{"compound": "AgNiFeSnO5", "space_group": "Pca21", "method": "r²SCAN+U", "bulk modulus K [GPa]": 159}
{"compound": "intermetallic V4Pd", "space_group": "I4/m, #87", "method": "r²SCAN+rVV10", "V/N [Å^3/atom]": 13.4}
{"compound": "BiMo2O7 (bismuth molybdenum oxide)", "space_group": "Cmcm, #63", "method": "r²SCAN+rVV10", "magnetization M [μB per atom]": 0.00}
{"compound": "ZrCrGe (zirconium chromium germanide)", "space_group": "Pnma, #62", "system": "double counting: fixed, bands: r2scan, kelvin: 600", "method": "r²SCAN+DMFT at 600 K with a fixed double counting, paramagnetic", "charge gap of the paramagnetic DMFT solution [eV]": 0.0, "long-time local moment from DMFT [Bohr magnetons]": 0.88, "instantaneous local moment (DFT+DMFT) [Bohr magnetons]": 2.24}
{"compound": "TiFeAl", "space_group": "Cmcm", "method": "PBEsol", "enthalpy of formation [eV per atom]": -0.37}
{"compound": "AgMn2GaTe4", "space_group": "C2", "method": "r²SCAN+rVV10", "enthalpy of formation [eV per atom]": -0.36}
{"compound": "ZrTe (zirconium telluride)", "space_group": "I4_1md, #109", "system": "(103) surface plane", "method": "r2SCAN", "E_surf [J/m2]": 1.13}
{"compound": "InN (indium nitride)", "expt.": "band gap 0.7 eV (wurtzite, 298 K, approximate)", "method": "r2SCAN", "calculated Eg [eV]": 0.07}
{"compound": "Th2IrH3O2", "space_group": "I4mm", "method": "HSE06", "calculated Eg [eV]": 0.00}
{"compound": "RbCaSb (rubidium calcium antimonide)", "space_group": "P4/nmm, #129", "method": "r²SCAN+rVV10", "density [g/cm^3]": 3.40, "energy above the lowest-energy combination of other phases [meV atom⁻¹]": -85, "cohesive energy [eV per atom]": 2.94}
{"compound": "Ca3Lu2CrFe4C10", "space_group": "Amm2", "method": "PBEsol", "enthalpy of formation [eV per atom]": -0.14}
{"compound": "BaMg3O4 (barium magnesium oxide)", "space_group": "P4/nmm, #129", "method": "r2SCAN", "V/N [Å^3/atom]": 12.7}
{"compound": "intermetallic NbWMn6", "space_group": "Cm, #8", "method": "r2SCAN", "remark": "the magnetic order is undecided", "largest atom-resolved magnetic moment [Bohr magnetons]": 3.76, "μ_0M_s [T]": 0.06, "absolute DOS spin polarization at EF [%]": 11}
{"compound": "Sc3MoO6 (scandium molybdenum oxide)", "space_group": "R-3, #148", "method": "r²SCAN+U, by a search for non-collinear orders", "total magnetization from a noncollinear calculation [μB per formula unit]": 0.00}
{"compound": "NbFeCaSrO6", "space_group": "C2/c, #15", "method": "HSE06", "HSE06-calculated average altermagnetic (AM) splitting of opposite-spin bands [eV]": 0.099}
{"compound": "SrCaMoO5 (strontium calcium molybdenum oxide)", "space_group": "I4/mmm, #139", "method": "r2SCAN", "density [g/cm^3]": 4.32, "energy above the lowest-energy combination of other phases [meV atom⁻¹]": 276, "cohesive energy [eV per atom]": 5.57}
{"compound": "ordered Sn0.75Ge0.25Te", "space_group": "R3m, #160", "method": "r²SCAN+rVV10", "V/N [Å^3/atom]": 31.2}
{"compound": "Gd4NaH3Br8", "space_group": "Pm, #6", "method": "r2SCAN", "largest atom-resolved magnetic moment [Bohr magnetons]": 6.93, "μ_0M_s [T]": 0.00, "energy by which FM order is favored over the best competing order [meV per magnetic atom]": -23}
{"compound": "PtAu2MoO6 (platinum gold molybdenum oxide)", "space_group": "P2/c, #13", "method": "r2SCAN", "V/N [Å^3/atom]": 15.0}
{"compound": "GaCrMoTe4 (gallium chromium molybdenum telluride)", "space_group": "P-1, #2", "method": "r²SCAN+rVV10", "remark": "the magnetic order is undecided", "magnetization M [μB per atom]": 0.48}
{"compound": "TaVS6 (tantalum vanadium sulfide)", "space_group": "Pm, #6", "method": "r2SCAN", "magnetization M [μB per atom]": 0.00}
{"compound": "CaMgNb2O6 (calcium magnesium niobium oxide)", "space_group": "P4_2/nmc, #137", "method": "r2SCAN", "largest atom-resolved magnetic moment [Bohr magnetons]": 0.40, "μ_0M_s [T]": 0.00, "absolute DOS spin polarization at EF [%]": 0.00, "energy by which FM order is favored over the best competing order [meV per magnetic atom]": -15}
{"compound": "In2TaO5 (indium tantalum oxide)", "space_group": "Cmmm, #65", "method": "r2SCAN", "magnetization M [μB per atom]": 0.00}
{"compound": "intermetallic Ti4Cu8Zn3Al", "space_group": "Pm-3m, #221", "method": "r2SCAN", "V/N [Å^3/atom]": 13.1}
{"compound": "Ta2Mn3Fe", "space_group": "P63/mmc", "system": "element: Mn", "method": "r2SCAN", "avg. screening shift (Mn 2p3/2) [eV]": 0.17}
{"compound": "ZnPtS2 (zinc platinum sulfide)", "space_group": "P-4m2, #115", "method": "r²SCAN+rVV10", "enthalpy of formation [eV per atom]": -0.71}
{"compound": "ordered Rb0.25K0.5Li0.25Ge0.75Si0.25", "space_group": "Pmn2_1, #31", "method": "r2SCAN", "density [g/cm^3]": 2.81, "energy above the lowest-energy combination of other phases [meV atom⁻¹]": 27, "cohesive energy [eV per atom]": 2.80}
{"compound": "CoCuB2O5", "space_group": "P-1, #2", "method": "r²SCAN+U", "enthalpy of formation [eV per atom]": -1.92}
{"compound": "CoAl3O6 (cobalt aluminum oxide)", "space_group": "R32, #155", "method": "HSE06", "V/N [Å^3/atom]": 8.4}
{"compound": "BaRuF5 (barium ruthenium fluoride)", "space_group": "P2_1/c, #14", "method": "PBEsol+DMFT at 600 K", "share of a single magnetic ion species in the poorer gap edge's states by dynamical mean field theory (DMFT) [%]": 88}
{"compound": "Li2Nb3O3 (lithium niobium oxide)", "space_group": "C2/m, #12", "method": "r2SCAN", "density [g/cm^3]": 5.93, "energy above the lowest-energy combination of other phases [meV atom⁻¹]": 67, "cohesive energy [eV per atom]": 5.79, "DOS(EF) [per eV per atom]": 0.24}
{"compound": "intermetallic CoPd7Ga4", "space_group": "Pm, #6", "method": "LDA", "enthalpy of formation [eV per atom]": -0.57}